DFT results

Sc2HfIr2 (P-3m1) was studied in DFT (PBEsol), where its elastic constant C33 equals 184.8 GPa, its elastic constant C44 equals 67.85 GPa, its Poisson's ratio (Hill average) equals 0.329, its longitudinal speed of sound in a polycrystal equals 4.434 km/s, its transverse speed of sound in a polycrystal equals 2.241 km/s and its elastic Debye temperature equals 278.8 K.